First-principles data

clean (100) surface of TiC, etch step CF4(g) → CF3 (near the surface, with no covalent bond to it) + F (on 1 Ti) (CF4 breaking its C-F bond), 1.21 nm² supercell; RPBE//r2SCAN+rVV10 (remark: not checked against measurements); activation barrier (from the adsorbed state) 1.72 eV; transition-state energy (relative to the separated reactants) 1.91 eV; reverse barrier 0.22 eV; overall barrier (largest rise from any state to a later one) 1.91 eV
RuCp2 adsorbed on bare Si0.5Ge0.5(100), with buckled dimers (p(2×2)), molecularly adsorbed at 0.82 per nm²; r2SCAN+rVV10 (remark: partly dissociated, with a bond stretched by over 18%; one random arrangement of the alloy); largest change in C-H bond length on adsorption 0.021 Å
AbbA/CaB-stacked ZrSSe over GaSe (Se, Zr and S planes from the bottom up), anion positions in capital letters, lowest plane first, strained to remove the lattice mismatch; HSE06-D3(BJ) on r2SCAN+rVV10 geometries (remark: not checked against measurements; sensitive to the layer spacing, which this method didn't relax); energy relative to AbbA BcA stacking 17.14 meV per unit cell
substitutional fluorine impurity (F_O) in amorphous In-Ga-Zn-O of composition In:Ga:Zn = 2:1:1, in place of an O atom that had three In nearest neighbors at 2.02, 2.06 and 2.12 Å; HISS (remark: a learned potential made the glass; not checked against measurements; one site in one model); Fermi level, counted upwards from the conduction band minimum, at which the ion takes two electrons and parts into a neutral O vacancy and a distant ion (charge +1) 0.32 eV
reaction Ti(N(CH3)2)CpN* → Ti(N(CH3)2)(Cp)* + N* on N/Ti-terminated TiN(100); r2SCAN+rVV10//rev-vdW-DF2 (remark: the same calculation in rev-vdW-DF2 missed its lab check); activation barrier from the adsorbed reactant 2.94 eV
gaseous SbMe2(tBu), name: (tert-butyl)dimethylantimony; ωB97M-V//ωB97X-D3(BJ); Sb 5p share of the orbital emptied by vertical ionization 58 %; C 2p share of the orbital emptied by vertical ionization 20 %; Sb 5s share of the orbital emptied by vertical ionization 12 %; H 1s share of the orbital emptied by vertical ionization 8 %; root-mean-square radius of the orbital emptied by vertical ionization 2.0 Å
amorphous In-Ga oxide (In:Ga = 1:5), O atom (bonded to 1 In and 2 Ga; 3.44 Å from the defect) at interstitial H (charge +1; as a hydroxyl; nearest metals Ga at 2.5 Å, Ga at 2.6 Å, In at 2.8 Å, Ga at 2.8 Å and In at 2.9 Å); DFT (r2SCAN) (remark: not checked against measurements; a learned potential made the glass; without the cell's charged background, about 0.2 eV higher per unit of positive charge; with the core hole its sign may differ); initial-state O 1s binding-energy shift (relative to its element's mean in the defect-free film) -0.29 eV; initial-state O 1s binding-energy shift (relative to the same atom without the defect) 0.16 eV
the reactant complex of the gas-phase ligand exchange MoH3Cl + SiH4 → MoH4 + SiH3Cl, triplet; PBE0-D3(BJ)//ωB97X-D3(BJ) (remark: not checked against measurements); enthalpy at 298 K relative to the separated reactants -70.5 kJ/mol
near-interface N_O in an a-HfO2/a-In2O3 stack, z = 5.5 Å into amorphous In2O3, with z = 0 at interface 1; DFT (r2SCAN) (remark: one site in one model; the glass itself may hold the carrier; includes a wider rearrangement of the stack; a lower state of another sort isn't counted; an unsure charge correction; the same calculation in HSE06 missed its lab check); transition level above valence band of amorphous In2O3 (+7/+5) 0.69 eV
Hf(NH3)F2(ads) on HfN(100) with Hf/N termination; rev-vdW-DF2 (remark: this method missed its lab check; some starts fell apart, so it may be short-lived); formation energy (against Hf(s), HF(g), NH3(g) and H2(g)) -5.29 eV
alpha-Al2O3, Au_{Al} defect, charge +1, spin 1/2, about C1 symmetry, nucleus: O with 3 Al at 1.91 to 2.08 Å and 1 Au at 2.01 Å, 2.01 Å from the atom with the most spin; hybrid DFT (HSE06); net p spin on the atom (in its PAW sphere) 0.031 electrons
AlH3(N(CH3)3) adsorbed on Mo(110) precovered with 2.9 (CH3)3CN per nm², supercell area of 1.75 nm²; optB88-vdW//rev-vdW-DF2 (remark: the same calculation in rev-vdW-DF2 missed its lab check on clean surfaces; it may split as it lands; an adsorbed state may be short-lived; the clean surface's cell may differ in width); change in adsorption energy from the clean surface (positive if weaker) 0.82 eV
surface reaction MoF6* + SiCl3* ⟶ MoF5* + SiCl3F* on the Si-terminated Mo5Si3(110) slab; r2SCAN+rVV10//rev-vdW-DF2 (remark: the same calculation in rev-vdW-DF2 missed its lab check; further bonds break past the saddle); activation barrier from the separately adsorbed reactants 1.80 eV
indium gallium oxide (amorphous, 1 In per 2 Ga), O atom (bonded to 1 In and 2 Ga; 2.92 Å from the defect) at interstitial H (charge -1; as a hydroxyl; nearest metals Ga at 2.4 Å, Ga at 2.6 Å, In at 2.6 Å, Ga at 2.7 Å and In at 3.0 Å); DFT (r2SCAN) (remark: such values missed their lab check; a learned potential made the glass; metals trap two of the electrons, and in HSE06 such forms are almost never as stable as charge +1); quadrupole coupling C_Q of ¹⁷O 4.81 MHz; field-gradient asymmetry η 0.46
wurtzite AlN co-doped with Zn (8.33% of cation sites) and Hf (8.33% of cation sites), (0001) thin film, -3% epitaxial strain, one Al40Zn4Hf4N48 SQS supercell, lowest unconstrained path found for ferroelectric switching of 48 f.u.; r2SCAN+rVV10; volume per cation site (at the transition state) 21.31 Å³; c/a ratio (at the transition state) 1.707; theoretical band gap (at the transition state) 2.75 eV
otherwise H-covered Ge(001)-2×1, reaction AsH2* + H* → AsH* + H2(g) (elimination from an adsorbed fragment; the group's H leaves with the other site's H) at the two atoms of one dimer (Ge-AsH2 and Ge-H), 2.56 nm² cell; r2SCAN+rVV10 (remark: the path's product lies well above the lowest); zero-point correction to the reaction energy (to the separated products) -0.16 eV
gas-phase oxidative addition of H2 at Rh(hfac)(CO)2 to form RhH2(hfac)(CO)2, hfac: hexafluoroacetylacetonate; ωB97X-D3(BJ); H-H Mayer bond order (broken bond, in the product) 0.00; Rh-H distance (new bond in the product) 1.54 Å; Rh-H Mayer bond order (new bond in the product) 0.90
ordered AlSb0.5As0.5 (P-4m2, No. 115), F_{As} defect, ordered alloy; DD-RSH-CAM (remark: spin-orbit coupling matters here, and is left out); transition level above valence band (+2/0) 0.41 eV; transition level below conduction band (+2/0) 1.01 eV
gaseous Hf((CH3)3CNH)I3; ωB97X-D3(BJ); dipole moment 3.48 D
zircon (O4SiZr), Y_{Zr} defect, charge +1, spin 1, about C1 symmetry, nucleus: Zr with 8 O at 2.06 to 2.31 Å, 7.08 Å from the atom with the most spin; PBEsol on HSE06 geometries; quadrupole coupling eQVzz/h of ⁹¹Zr -23.9 MHz; net spin on the atom (in its Voronoi cell) -0.010 electrons
AlH2(Me-amd) adsorbed on Co(0001), Me-amd: N,N'-dimethylacetamidinate; rev-vdW-DF2 (remark: this method missed its lab check on binding energies); harmonic free energy of adsorption at 10 Pa (200 °C) -0.80 eV; harmonic free energy of adsorption at 10 Pa (300 °C) -0.48 eV; harmonic free energy of adsorption at 10 Pa (400 °C) -0.17 eV
interstitial H in amorphous In-Hf oxide (In:Hf = 5:1), 155-atom sample no. 1; hybrid DFT (HSE06) (remark: a learned potential made the glass; not checked against measurements; the RPA puts such levels lower in energy); transition level below conduction band (+1/-1, between each charge's most stable site, counting only the hydride at -1) -1.07 eV; transition level below conduction band (+1/-1, between each charge's most stable site) -0.67 eV
gallium zinc oxide (amorphous, 1 Ga per 2 Zn), O atom (bonded to 2 Ga and 2 Zn; 2.65 Å from the defect) at an O vacancy (charge +2; the missing O was bonded to 1 Ga and 3 Zn; nearest metals Zn at 2.3 Å, Zn at 2.4 Å, Zn at 2.7 Å, Ga at 3.0 Å and Ga at 3.5 Å); LAK on r2SCAN geometries (remark: such values missed their lab check; a learned potential made the glass); quadrupole coupling C_Q of ¹⁷O -2.24 MHz
monoclinic ZrO2 (P21/c), Ge on Zr's site next to N on O's site, charge 0, spin 1/2, on the O site with 3 Zr at a mean 2.09 Å, about C1 symmetry, nucleus: O with 1 Ge at 1.86 Å and 2 Zr at 2.07 to 2.18 Å, 2.73 Å from the atom with the most spin; r2SCAN on HSE06 geometries (remark: this charge is never the stable one); quadrupole coupling eQVzz/h of ¹⁷O -3.79 MHz; net spin on the atom (in its Voronoi cell) 0.018 electrons
substitutional P on Al sites at the Al3Sc(111)/TiN(111) interface (Ti-terminated TiN), site of lowest segregation energy, one solute atom per 0.87 nm², near-coincidence match of 1:4 surface cells, in-plane rotation 0°, misfit accommodated by straining TiN -3.4% and -3.4%; DFT (r2SCAN) (remark: an idealized interface, with no sites tried inside the TiN); shortest P-Ti distance from the solute 2.57 Å; shortest P-Al distance from the solute 2.77 Å; shortest P-Sc distance from the solute 2.79 Å; Voronoi volume of the P solute 16.7 Å³
Pt(111), with a quarter layer of O in fcc hollows (2×2), recoil ejection of O from the surface, single recoil event of 4.428 eV, outermost O knocked outward at 0° to the surface normal, 3 O-Pt bonds to the substrate, 1.07 nm² supercell at 0 K; r2SCAN molecular dynamics; rise of the O (at 7.76 fs) 0.53 Å; rise of the O (at 18.26 fs) 1.05 Å; rise of the O (at 34.55 fs) 1.56 Å; rise of the O (at 55.55 fs) 2.02 Å
gas-phase TaH3I2 + SiH4 ligand-exchange product complex before dissociation into TaH4I and SiH3I, multiplicity = 1; PW6B95-D3(BJ)//ωB97X-D3(BJ) (remark: not checked against measurements); enthalpy at 298 K relative to the separated reactants 27.3 kJ/mol
hexagonal La2O3 (P-3m1, No. 164), Hf_{La}-N_{O} pair, charge 0, at a 4-fold site of O, C3v symmetry, local vibrational mode: the 3rd highest of 3, mostly of atoms other than the defect's N, 2-fold degenerate; DFT (r2SCAN) (remark: may lie within the host's longitudinal optical band); share of the mode's kinetic energy (on an O 2.80 Å from the defect's N, the higher in share of 2 such) 0.21; share of the mode's kinetic energy (on an O 2.81 Å from the defect's N) 0.21; share of the mode's kinetic energy (on an O 2.80 Å from the defect's N, the lower in share of 2 such) 0.18; share of the mode's kinetic energy (on a Hf 1.96 Å from the defect's N) 0.04; share of the mode's kinetic energy (on the defect's N) 0.03
bimolecular gas-phase exchange Ta(CH3)3Cl2 + SiCl(CH3)3 → Ta(CH3)2Cl3 + Si(CH3)4; PW6B95-D3(BJ)//ωB97X-D3(BJ) (remark: not checked against measurements); activation enthalpy at 298 K (from separated reactants, singlet path) 151.1 kJ/mol
single Ag atom adsorbed on Au(111); transition-state theory on PBEsol with r2SCAN+rVV10's prefactor (remark: the same calculation in r2SCAN+rVV10 missed its lab check on barriers); rate per path of hopping in the easiest direction (25 °C) 3.2e+10 s⁻¹; rate per path of hopping in the easiest direction (100 °C) 7e+10 s⁻¹
tungsten carbide WC (P-6m2, No. 187), Ir diffusion by exchange with a vacancy, substitutional on the W site, paired with V_W; RPBE on r2SCAN geometries (remark: not checked against measurements); solute-vacancy binding energy (positive if they attract) 0.63 eV
interstitial nickel impurity in amorphous hydrogenated carbon (a-C:H, 36% H), energetically preferred site of each cell, arithmetic mean over cells; DFT (r2SCAN) (remark: not checked against measurements; the glass is a bond-switching model; charge or spin leaves the guest in some cells; an electronic state is unsure; inside a band); transition level above valence band (+2/+1) -1.45 eV